CHGNet 0.3.0 (machine-learned potential) run on rhombohedral CoWF6 (R-3, rhombohedral) finished: V/N = 14.5 Å³/atom
r2SCAN run on monoclinic Ag3Sn2 (C2/m, monoclinic) finished: V/N = 21.7 Å³/atom